Calculated properties

When Ca$_2$IrAuN (space group P4/mmm) is calculated with r2SCAN, the Ir quadrupolar coupling constant C$_Q$ (absolute value) is 1096 MHz, the frequency of the uppermost Ir NQR line is 548 MHz, the EFG V$_{zz}$ (Au) is -4.46 ×10²¹ V/m², the gold electric field gradient (EFG) asymmetry parameter is 0.00, the Au quadrupolar coupling constant C$_Q$ (absolute value) is 59.0 MHz and the frequency of the uppermost Au NQR line is 29.5 MHz.
When PdGeIrO$_6$ (space group P$\bar{3}$1c) is calculated with r2SCAN, the Ir quadrupolar coupling constant C$_Q$ (absolute value) is 252 MHz and the frequency of the uppermost Ir NQR line is 126 MHz.
We ran r2SCAN on ScIrZn$_2$ (space group I4/mmm) and found that its Ir quadrupolar coupling constant C$_Q$ (absolute value) is 31.3 MHz and its frequency of the uppermost Ir NQR line is 15.6 MHz.
When CsAuTe$_3$ (space group C2/c) is calculated with r2SCAN+rVV10, the Au quadrupolar coupling constant C$_Q$ (absolute value) is 562 MHz and the frequency of the uppermost Au NQR line is 281 MHz.
When LaRuIrP$_2$ (space group P4/nmm) is calculated with r2SCAN, the Ru quadrupolar coupling constant C$_Q$ (absolute value) is 8.25 MHz, the frequency of the uppermost Ru NQR line is 2.48 MHz, the EFG V$_{zz}$ (Ir) is 0.57 ×10²¹ V/m², the iridium electric field gradient (EFG) asymmetry parameter is 0.00, the Ir quadrupolar coupling constant C$_Q$ (absolute value) is 11.2 MHz and the frequency of the uppermost Ir NQR line is 5.61 MHz.
When ordered Mg$_{0.5}$Hg$_{0.5}$Se (space group P$\bar{4}$m2) is calculated with r2SCAN+rVV10, the Hg quadrupolar coupling constant C$_Q$ (absolute value) is 18.6 MHz and the frequency of the uppermost Hg NQR line is 9.30 MHz.
When MnCoRh$_4$Ga$_2$ (space group P4/mmm) is calculated with r2SCAN, the Co quadrupolar coupling constant C$_Q$ (absolute value) is 155 MHz, the frequency of the uppermost Co NQR line is 33.2 MHz, the EFG V$_{zz}$ (Rh) is -0.48 ×10²¹ V/m² and the rhodium electric field gradient (EFG) asymmetry parameter is 0.23.
When Mn4NiIrAl2 (space group P-4m2) is calculated with r2SCAN, the Ir quadrupolar coupling constant C$_Q$ (absolute value) is 76.3 MHz and the frequency of the uppermost Ir NQR line is 38.1 MHz.
We ran r2SCAN on Hf$_5$ZnIn$_3$ (space group P6$_3$/mcm) and found that its In quadrupolar coupling constant C$_Q$ (absolute value) is 134 MHz and its frequency of the uppermost In NQR line is 20.9 MHz.